Task: estimate the r²SCAN+rVV10 result for GeV4Te8 (space group F-43m).
Answer: mean Bader basin volume (Ge) 22.3 Å³, mean Bader basin volume (V) 11.9 Å³ and mean Bader basin volume (Te) 34.2 Å³

Task: estimate the r²SCAN+rVV10 result for C14H10ClN3S (space group P-1, No. 2).
Answer: mean Bader basin volume (C) 10.5 Å³, mean Bader basin volume (H) 6.4 Å³, mean Bader basin volume (N) 13.6 Å³, mean Bader basin volume (S) 31.2 Å³ and mean Bader basin volume (Cl) 30.8 Å³

Q: What does r²SCAN+U+rVV10 give for Rb3CuHg2Cl9 (space group C2/m, No. 12)?
A: The mean Bader basin volume (Rb) is 28.5 Å³, the mean Bader basin volume (Cu) is 10.8 Å³, the mean Bader basin volume (Hg) is 19.2 Å³ and the mean Bader basin volume (Cl) is 29.9 Å³.

Task: estimate the r²SCAN+rVV10 result for TaNi2TeSe (space group Pnma, No. 62).
Answer: mean Bader basin volume (Ni) 12.2 Å³, mean Bader basin volume (Ta) 13.4 Å³, mean Bader basin volume (Te) 28.4 Å³ and mean Bader basin volume (Se) 26.2 Å³

Q: What does r2SCAN meta-GGA give for Ca4GeP (space group P4/mmm, No. 123)?
A: The mean Bader basin volume (Ca) is 16.6 Å³, the mean Bader basin volume (Ge) is 56.6 Å³ and the mean Bader basin volume (P) is 47.5 Å³.

Task: estimate the r2SCAN meta-GGA result for TbCu4Ag (space group F-43m, No. 216).
Answer: mean Bader basin volume (Tb) 15.5 Å³, mean Bader basin volume (Cu) 13.6 Å³ and mean Bader basin volume (Ag) 18.8 Å³

Task: estimate the r2SCAN meta-GGA result for BaSr2TeO6 (space group P21/c, No. 14).
Answer: mean Bader basin volume (Ba) 23.6 Å³, mean Bader basin volume (Sr) 17.3 Å³, mean Bader basin volume (Te) 8.6 Å³ and mean Bader basin volume (O) 15.4 Å³

Q: What does r2SCAN meta-GGA give for RhIr (space group C2/m, No. 12)?
A: The mean Bader basin volume (Rh) is 13.2 Å³ and the mean Bader basin volume (Ir) is 14.8 Å³.

Q: What does r²SCAN+rVV10 give for C13H11CdCl2NO5 (space group P21, No. 4)?
A: The mean Bader basin volume (N) is 13.5 Å³, the mean Bader basin volume (H) is 4.4 Å³, the mean Bader basin volume (Cd) is 15.0 Å³, the mean Bader basin volume (C) is 9.5 Å³, the mean Bader basin volume (O) is 17.3 Å³ and the mean Bader basin volume (Cl) is 30.9 Å³.

Q: What does r2SCAN meta-GGA give for Th3P4 (space group I-43d)?
A: The mean Bader basin volume (Th) is 21.2 Å³ and the mean Bader basin volume (P) is 24.9 Å³.

Q: What does r²SCAN+rVV10 give for Rb3Ce2SnS6 (space group C2/m, No. 12)?
A: The mean Bader basin volume (Rb) is 27.9 Å³, the mean Bader basin volume (Ce) is 19.6 Å³, the mean Bader basin volume (Sn) is 23.4 Å³ and the mean Bader basin volume (S) is 33.1 Å³.

Task: estimate the r2SCAN meta-GGA result for TiV2Se4 (space group Fdd2, No. 43).
Answer: mean Bader basin volume (Ti) 10.0 Å³, mean Bader basin volume (V) 11.3 Å³ and mean Bader basin volume (Se) 27.1 Å³

Task: estimate the r²SCAN+rVV10 result for BaSn3Sb4 (space group Pnma, No. 62).
Answer: mean Bader basin volume (Ba) 27.7 Å³, mean Bader basin volume (Sn) 30.7 Å³ and mean Bader basin volume (Sb) 37.5 Å³

Task: estimate the r2SCAN meta-GGA result for NbMo6Cr (space group Amm2, No. 38).
Answer: mean Bader basin volume (Nb) 14.2 Å³, mean Bader basin volume (Mo) 16.2 Å³ and mean Bader basin volume (Cr) 12.4 Å³

Task: estimate the r²SCAN+U result for Na5Li4Ti5O14 (space group P1, No. 1).
Answer: mean Bader basin volume (Na) 7.3 Å³, mean Bader basin volume (Li) 3.2 Å³, mean Bader basin volume (Ti) 7.1 Å³ and mean Bader basin volume (O) 14.2 Å³

Task: estimate the r²SCAN+rVV10 result for IrTe6Cl3 (space group R-3c, No. 167).
Answer: mean Bader basin volume (Ir) 19.8 Å³, mean Bader basin volume (Te) 29.8 Å³ and mean Bader basin volume (Cl) 30.9 Å³

Task: estimate the r²SCAN+rVV10 result for Sr2In3PaSe6 (space group C2/m, No. 12).
Answer: mean Bader basin volume (Sr) 19.6 Å³, mean Bader basin volume (In) 29.9 Å³, mean Bader basin volume (Pa) 20.3 Å³ and mean Bader basin volume (Se) 35.9 Å³

Task: estimate the r²SCAN+rVV10 result for BaGa2Sb2 (space group R-3m, No. 166).
Answer: mean Bader basin volume (Ba) 29.1 Å³, mean Bader basin volume (Ga) 21.8 Å³ and mean Bader basin volume (Sb) 40.5 Å³

Task: estimate the r²SCAN+rVV10 result for Na3Y3HfSe8 (space group R-3m, No. 166).
Answer: mean Bader basin volume (Na) 9.4 Å³, mean Bader basin volume (Y) 15.0 Å³, mean Bader basin volume (Hf) 13.4 Å³ and mean Bader basin volume (Se) 37.8 Å³

Q: What does r2SCAN meta-GGA give for Y2Ru2Ge2C (space group C2/m, No. 12)?
A: The mean Bader basin volume (Y) is 15.3 Å³, the mean Bader basin volume (Ru) is 19.1 Å³, the mean Bader basin volume (Ge) is 20.4 Å³ and the mean Bader basin volume (C) is 12.7 Å³.

Q: What does r²SCAN+rVV10 give for C12H14AgF6N6Sb (space group C2/c, No. 15)?
A: The mean Bader basin volume (Ag) is 24.4 Å³, the mean Bader basin volume (Sb) is 8.2 Å³, the mean Bader basin volume (C) is 8.3 Å³, the mean Bader basin volume (N) is 12.5 Å³, the mean Bader basin volume (H) is 5.8 Å³ and the mean Bader basin volume (F) is 16.3 Å³.

Q: What does r2SCAN meta-GGA give for AgPdRhO4 (space group Imma, No. 74)?
A: The mean Bader basin volume (Ag) is 19.4 Å³, the mean Bader basin volume (Pd) is 11.9 Å³, the mean Bader basin volume (Rh) is 12.3 Å³ and the mean Bader basin volume (O) is 10.6 Å³.

Task: estimate the r2SCAN meta-GGA result for CoPdP (space group P4/nmm, No. 129).
Answer: mean Bader basin volume (Co) 9.6 Å³, mean Bader basin volume (Pd) 14.9 Å³ and mean Bader basin volume (P) 12.7 Å³

Q: What does r2SCAN meta-GGA give for Cs4AcPa3O12 (space group Im-3m, No. 229)?
A: The mean Bader basin volume (Cs) is 29.7 Å³, the mean Bader basin volume (Ac) is 21.2 Å³, the mean Bader basin volume (Pa) is 15.7 Å³ and the mean Bader basin volume (O) is 15.2 Å³.

Q: What does r²SCAN+rVV10 give for CsCdIBr2 (space group P21/m)?
A: The mean Bader basin volume (Cs) is 39.0 Å³, the mean Bader basin volume (Cd) is 20.5 Å³, the mean Bader basin volume (I) is 52.5 Å³ and the mean Bader basin volume (Br) is 40.4 Å³.

Q: What does r²SCAN+rVV10 give for La4SnAs2S (space group P2/m, No. 10)?
A: The mean Bader basin volume (La) is 23.6 Å³, the mean Bader basin volume (Sn) is 41.4 Å³, the mean Bader basin volume (As) is 35.6 Å³ and the mean Bader basin volume (S) is 32.1 Å³.

Task: estimate the r2SCAN meta-GGA result for YAl2 (space group P63/mmc).
Answer: mean Bader basin volume (Y) 17.1 Å³ and mean Bader basin volume (Al) 21.8 Å³

Q: What does r²SCAN+rVV10 give for CsY5Te8 (space group C2/m, No. 12)?
A: The mean Bader basin volume (Cs) is 43.4 Å³, the mean Bader basin volume (Y) is 16.4 Å³ and the mean Bader basin volume (Te) is 48.4 Å³.

Q: What does r²SCAN+rVV10 give for Rb4La3SbS8 (space group R-3m, No. 166)?
A: The mean Bader basin volume (Rb) is 28.2 Å³, the mean Bader basin volume (La) is 21.5 Å³, the mean Bader basin volume (Sb) is 21.6 Å³ and the mean Bader basin volume (S) is 34.2 Å³.

Q: What does r2SCAN meta-GGA give for Ti3Ni3Rh (space group P63/m, No. 176)?
A: The mean Bader basin volume (Ti) is 10.0 Å³, the mean Bader basin volume (Ni) is 13.5 Å³ and the mean Bader basin volume (Rh) is 22.3 Å³.

Q: What does r2SCAN meta-GGA give for BaCu5Al2 (space group Immm, No. 71)?
A: The mean Bader basin volume (Ba) is 24.4 Å³, the mean Bader basin volume (Cu) is 18.2 Å³ and the mean Bader basin volume (Al) is 12.0 Å³.

Task: estimate the r2SCAN meta-GGA result for La3FeC4 (space group C2/m, No. 12).
Answer: mean Bader basin volume (La) 22.1 Å³, mean Bader basin volume (Fe) 16.3 Å³ and mean Bader basin volume (C) 14.0 Å³